compound; symmetry; case; method; remark; result
elementary step HCN* + * → CH* + N* on Ir(111); -; -; r²SCAN+rVV10//rev-vdW-DF2; not checked against measurements; reaction energy E_rxn, non-interacting separate adsorbates -0.99 eV
beta-Si3N4; #176; complex formed by a Si-on-N antisite defect and a N vacancy (Si_N–V_N), charge -3, spin 1/2, on the N site with 3 Si at a mean 1.74 Å and the N site with 3 Si at a mean 1.74 Å, about C1 symmetry, nucleus: Si with 3 N at 1.85 to 1.90 Å and 1 Si at 2.34 Å, with the most spin; DD-PBE0 on HSE06 geometries; the isotropic part lacks core polarization; "²⁹Si a_iso -334 MHz; ²⁹Si dipolar hyperfine coupling T (A∥ = a_iso + 2T) -17.4 MHz"
aqueous cleavage of the Si-O bond of Si(C2H5)(OH)2-OSiH3 (a cluster model of a low-k film or a silane's monolayer) by F⁻; -; with 3 extra explicit water molecules and 1 M etchant, via an associative route; LC-ωPBE-D3(BJ)/SMD//B3LYP-D4; this method missed its lab check; "Gibbs free energy of activation ΔG‡ at 25 °C for the greatest climb from the reactants or any previously reached minimum 78.8 kJ mol⁻¹; decadic logarithm of the Eyring–Polanyi rate per bond in s⁻¹ at 25 °C with etchant at 1 mol dm⁻³ -1.0"
bilayer of WSSe (Se-W-S from the bottom) on WSe2 midway between AbA BaB and AbA CbC stacking; -; bottom-up stacking notation, uppercase anions, strained into a commensurate 1×1 cell; optB86b-vdW; "not checked against measurements; sensitive to the choice of valence shells"; "E − E(AbA BaB) 26.05 meV per unit cell; vertical distance between the nearest atomic planes of adjacent layers 3.364 Å"
c-Si; -; Y interstitial (Y_i), charge +1, spin 1, about C3v symmetry, nucleus: Si with 4 Si at 2.34 to 2.36 Å, 4.55 Å from the atom with the most spin, mean of 6 alike; PBEsol on HSE06 geometries; the ground state is unsure; atomic spin population (Voronoi partitioning) 0.012 electrons
m-phase ZrO2 (P21/c) containing aluminum at 12.5% and niobium at 12.5% of all cations; -; zero external stress, random alloy modelled by one Zr24Al4Nb4O64 SQS; HSE06 hybrid DFT; not checked against measurements; theoretical energy band gap (counting any defect levels) 4.62 eV
YAl; #221; relaxed using the r2SCAN functional; LAK; -; "ballistic-limit conductance per cross-sectional area, current crossing the (001) plane 0.292 ×10¹⁵ S/m²; ballistic-limit conductance per cross-sectional area, current crossing the (110) plane 0.299 ×10¹⁵ S/m²; ballistic-limit conductance per cross-sectional area, current crossing the (111) plane 0.297 ×10¹⁵ S/m²"
Mo; #229; under [100] uniaxial tensile stress; DFT (PBEsol); not checked against measurements; engineering strain corresponding to the ideal tensile strength 12.5 %
ZrO2:Y (monoclinic P21/c, 6.25 cat.% Y, compensating V_O at 1.56% of O sites, dopants sequentially filling adjacent cation planes ⊥ polar-phase c axis); -; Zr30Y2O63 cell at its equilibrium lattice parameters; HSE06 on r²SCAN+rVV10 geometries; not checked against measurements; "E_HOMO − E_HOMO(polar Pca2_1 phase), anion-aligned -0.02 eV; conduction band minimum relative to that of the polar Pca21 phase (aligned at the anions) -0.04 eV"
amorphous SiO2 with 4.1 OH per nm²; -; "reaction [C2H3O2]* + Hf(NMe2)4 → NMe2* + [C2H3O2]Hf(NMe2)3 (Hf(NMe2)4 = tetrakis(dimethylamido)hafnium) at a full inhibitor layer of acetic acid (bound by AcOH + OH* → C2H3O2* + H2O; 3.4 per nm²), 1.45 nm² cell, gas at 10 Pa"; transition-state theory on ωB97M-V//r²SCAN+rVV10; "not checked against measurements; one patch of a glass that a learned potential made; the slab has a lower form; with estimated vibrations"; "Arrhenius desorption energy E_des of the gaseous product, T = 250 °C 1.03 eV; log10 of the desorption rate constant of the gaseous product in s⁻¹ at 250 °C 11.1"
amorphous In-Ga-Zn oxide (In:Ga:Zn = 2:1:2); -; "Zn atom (bonded to 4 O; 3.29 Å from the defect) at an O vacancy (charge +2; the missing O was bonded to 1 In and 2 Ga; nearest metals Ga at 2.6 Å, In at 2.7 Å, Ga at 2.8 Å, Zn at 3.3 Å and Ga at 3.3 Å)"; LAK on r²SCAN geometries; "such values missed their lab check; a learned potential made the glass; the sign means little, as η is near 1"; zinc-67 quadrupolar coupling C_Q -19.6 MHz
Zr-substituted HfO2 with the tetragonal P42/nmc structure and an Zr cation fraction of 50%; -; zero external stress, random alloy modelled by one Hf16Zr16O64 SQS; r²SCAN+rVV10; not checked against measurements; ⟨ε∞⟩ 4.94